First-principles data

Q: What does r²SCAN give for C_O defect near the interface between amorphous HfO$_2$ and the amorphous In$_3$GaZn$_2$O$_8$ beneath it (0.5 Å into the amorphous In3GaZn2O8 from interface 1) (remark: one site in one model; one charge is only metastable; the glass itself may hold the carrier; includes a wider rearrangement of the stack; the same calculation in HSE06 missed its lab check)?
A: The Fermi level above the amorphous In$_3$GaZn$_2$O$_8$ VBM at which charge states +4 and +3 have equal formation energy is 1.75 eV, the Fermi level above the amorphous In$_3$GaZn$_2$O$_8$ VBM at which charge states +2 and -2 have equal formation energy is 2.02 eV, the Fermi level above the amorphous In$_3$GaZn$_2$O$_8$ VBM at which charge states +1 and 0 have equal formation energy is 1.78 eV and the Fermi level above the amorphous In$_3$GaZn$_2$O$_8$ VBM at which charge states 0 and -1 have equal formation energy is 1.70 eV.